When the gas-phase reaction [AlCl2Br]2 → 2 AlCl2Br is calculated with CCSD(T)//PBE0-D3(BJ), the heat of dissociation at 298 K is 124.7 kJ/mol.

We ran ωB97M-V//PBE0-D3(BJ) on the gas-phase reaction [Al(tBu)3]2 → 2 Al(tBu)3 (remark: the dimer is a loose pair) and found that its heat of dissociation at 298 K is 48.4 kJ/mol, its ΔG_rxn at 298 K and 1 bar is -10 kJ/mol, its ΔG_rxn at 500 K and 1 bar is -53 kJ/mol and its ΔG_rxn at 700 K and 1 bar is -95 kJ/mol.

When the gas-phase reaction [BCl2(NEt2)]2 → 2 BCl2(NEt2) is calculated with ωB97M-V//PBE0-D3(BJ) (remark: not checked against measurements), the heat of dissociation at 298 K is 46.2 kJ/mol, the ΔG_rxn at 298 K and 1 bar is -29 kJ/mol, the ΔG_rxn at 500 K and 1 bar is -77 kJ/mol and the ΔG_rxn at 700 K and 1 bar is -122 kJ/mol.

When the gas-phase reaction Cu2(Me-amd)2 → 2 Cu(Me-amd) (Me-amd: N,N'-dimethylacetamidinate) is calculated with PBE0-D3(BJ) (remark: not checked against measurements), the 298 K dissociation enthalpy is 413.1 kJ/mol and the reaction entropy ΔS at T = 298 K and p = 1 bar is 227 J/(mol K).

We ran ωB97M(2)//PBE0-D3(BJ) on the gas-phase reaction [BH2(OH)]2 → 2 BH2(OH) (remark: not checked against measurements) and found that its heat of dissociation at 298 K is 28.1 kJ/mol.

We ran ωB97M-V//PBE0-D3(BJ) on the gas-phase reaction [AlBr3]2 → 2 AlBr3 and found that its heat of dissociation at 298 K is 116.5 kJ/mol, its ΔG_rxn at 298 K and 1 bar is 64 kJ/mol, its ΔG_rxn at 500 K and 1 bar is 25 kJ/mol and its ΔG_rxn at 700 K and 1 bar is -13 kJ/mol.

We ran PBE0-D3(BJ) on the gas-phase reaction [Ga(NMe2)]2 → 2 Ga(NMe2) (remark: not checked against measurements) and found that its heat of dissociation at 298 K is 83.0 kJ/mol and its reaction entropy ΔSr (298 K, 1 bar) is 168 J/(mol K).

We ran r2SCAN+rVV10//PBE0-D3(BJ) on the gas-phase reaction Zr2Br8 → 2 ZrBr4 (remark: not checked against measurements) and found that its 298 K dissociation enthalpy is 31.0 kJ/mol.

We ran ωB97M-V//PBE0-D3(BJ) on the gas-phase reaction [WOF4]2 → 2 WOF4 (remark: not checked against measurements) and found that its heat of dissociation at 298 K is 62.0 kJ/mol, its ΔG_rxn at 298 K and 1 bar is 11 kJ/mol, its ΔG_rxn at 500 K and 1 bar is -26 kJ/mol and its ΔG_rxn at 700 K and 1 bar is -62 kJ/mol.

We ran r2SCAN-D4//PBE0-D3(BJ) on the gas-phase reaction [Ag(iPr-fmd)]2 → 2 Ag(iPr-fmd) (iPr-fmd: N,N'-diisopropylformamidinato) (remark: not checked against measurements) and found that its heat of dissociation at 298 K is 380.4 kJ/mol.

When the gas-phase reaction [Y(SH)3]2 → 2 Y(SH)3 is calculated with CCSD(T)//PBE0-D3(BJ) (remark: not checked against measurements), the heat of dissociation at 298 K is 278.2 kJ/mol.

When the gas-phase reaction [Al(NEtMe)3]2 → 2 Al(NEtMe)3 is calculated with ωB97M(2)//PBE0-D3(BJ) (remark: not checked against measurements), the heat of dissociation at 298 K is 204.4 kJ/mol.

We ran ωB97M-V//PBE0-D3(BJ) on the gas-phase reaction [Ti(vinyl)4]2 → 2 Ti(vinyl)4 (remark: not checked against measurements) and found that its heat of dissociation at 298 K is 33.4 kJ/mol, its ΔG_rxn at 298 K and 1 bar is -47 kJ/mol, its ΔG_rxn at 500 K and 1 bar is -97 kJ/mol and its ΔG_rxn at 700 K and 1 bar is -144 kJ/mol.

When the gas-phase reaction [AlMe2Cl]2 → 2 AlMe2Cl is calculated with ωB97M-V//PBE0-D3(BJ), the heat of dissociation at 298 K is 129.0 kJ/mol, the ΔG_rxn at 298 K and 1 bar is 72 kJ/mol, the ΔG_rxn at 500 K and 1 bar is 34 kJ/mol and the ΔG_rxn at 700 K and 1 bar is -3 kJ/mol.

When the gas-phase reaction [Cu(NEtMe)]2 → 2 Cu(NEtMe) is calculated with r2SCAN-D4//PBE0-D3(BJ) (remark: not checked against measurements), the heat of dissociation at 298 K is 251.5 kJ/mol.

When the gas-phase reaction [BaF2]2 → 2 BaF2 is calculated with ωB97M-V//PBE0-D3(BJ) (remark: not checked against measurements), the heat of dissociation at 298 K is 237.1 kJ/mol, the ΔG_rxn at 298 K and 1 bar is 186 kJ/mol, the ΔG_rxn at 500 K and 1 bar is 151 kJ/mol and the ΔG_rxn at 700 K and 1 bar is 116 kJ/mol.

When the gas-phase reaction [Ca(OEt)2]2 → 2 Ca(OEt)2 is calculated with CCSD(T)//PBE0-D3(BJ) (remark: not checked against measurements), the heat of dissociation at 298 K is 252.2 kJ/mol.

When the gas-phase reaction [CaCl2]2 → 2 CaCl2 is calculated with CCSD(T)//PBE0-D3(BJ) (remark: not checked against measurements), the heat of dissociation at 298 K is 221.9 kJ/mol.

When the gas-phase reaction [Y(NHtBu)3]2 → 2 Y(NHtBu)3 is calculated with r2SCAN-D4//PBE0-D3(BJ) (remark: not checked against measurements), the heat of dissociation at 298 K is 242.2 kJ/mol.

We ran ωB97M(2)//PBE0-D3(BJ) on the gas-phase reaction [WBr5]2 → 2 WBr5 (remark: not checked against measurements; a ground state's spin is unsure; spin-orbit coupling is treated only roughly) and found that its heat of dissociation at 298 K is 77.8 kJ/mol.

When the gas-phase reaction Zr2Cl8 → 2 ZrCl4 is calculated with CCSD(T)//PBE0-D3(BJ) (remark: not checked against measurements), the 298 K dissociation enthalpy is 43.0 kJ/mol.

We ran ωB97M-V//PBE0-D3(BJ) on the gas-phase reaction [ZnH(SH)]2 → 2 ZnH(SH) (remark: not checked against measurements) and found that its heat of dissociation at 298 K is 83.5 kJ/mol, its ΔG_rxn at 298 K and 1 bar is 35 kJ/mol, its ΔG_rxn at 500 K and 1 bar is 2 kJ/mol and its ΔG_rxn at 700 K and 1 bar is -30 kJ/mol.

When the gas-phase reaction [Ge(NH2)2]2 → 2 Ge(NH2)2 is calculated with ωB97M(2)//PBE0-D3(BJ) (remark: not checked against measurements), the heat of dissociation at 298 K is 76.5 kJ/mol.

When the gas-phase reaction [HfMe4]2 → 2 HfMe4 is calculated with ωB97M(2)//PBE0-D3(BJ) (remark: not checked against measurements), the heat of dissociation at 298 K is 53.8 kJ/mol.

We ran ωB97M-V//PBE0-D3(BJ) on the gas-phase reaction [GaCl2(NEtMe)]2 → 2 GaCl2(NEtMe) (remark: not checked against measurements) and found that its heat of dissociation at 298 K is 244.0 kJ/mol, its ΔG_rxn at 298 K and 1 bar is 172 kJ/mol, its ΔG_rxn at 500 K and 1 bar is 124 kJ/mol and its ΔG_rxn at 700 K and 1 bar is 77 kJ/mol.

We ran ωB97M(2)//PBE0-D3(BJ) on the gas-phase reaction [AlH2(OiPr)]2 → 2 AlH2(OiPr) (remark: not checked against measurements) and found that its heat of dissociation at 298 K is 248.7 kJ/mol.

We ran CCSD(T)//PBE0-D3(BJ) on the gas-phase reaction [SrI2]2 → 2 SrI2 (remark: not checked against measurements) and found that its heat of dissociation at 298 K is 220.8 kJ/mol.

When the gas-phase reaction [NiBr2]2 → 2 NiBr2 is calculated with ωB97M(2)//PBE0-D3(BJ) (remark: not checked against measurements; a ground state's spin is unsure), the heat of dissociation at 298 K is 131.3 kJ/mol.

When the gas-phase reaction [Al(SH)3]2 → 2 Al(SH)3 is calculated with PBE0-D3(BJ) (remark: not checked against measurements), the heat of dissociation at 298 K is 154.3 kJ/mol and the reaction entropy ΔSr (298 K, 1 bar) is 182 J/(mol K).

We ran PBE0-D3(BJ) on the gas-phase reaction [GaCl]2 → 2 GaCl and found that its heat of dissociation at 298 K is 64.5 kJ/mol and its reaction entropy ΔSr (298 K, 1 bar) is 127 J/(mol K).

We ran PBE0-D3(BJ) on the gas-phase reaction Ru2Cl8 → 2 RuCl4 (remark: not checked against measurements; a ground state's spin is unsure) and found that its 298 K dissociation enthalpy is 99.6 kJ/mol and its reaction entropy ΔS at T = 298 K and p = 1 bar is 173 J/(mol K).

We ran CCSD(T)//PBE0-D3(BJ) on the gas-phase reaction [BMe2Br]2 → 2 BMe2Br (remark: not checked against measurements; the dimer is a loose pair) and found that its heat of dissociation at 298 K is 15.1 kJ/mol.